r2SCAN predicts that orthorhombic B₂RuY (Pnma) has a density of B p states at the Fermi level of 0.162 per eV per atom of any kind.

r2SCAN predicts that hexagonal B₃Re₂ (P6₃/mmc) has a density of B p states at the Fermi level of 0.046 per eV per atom of any kind.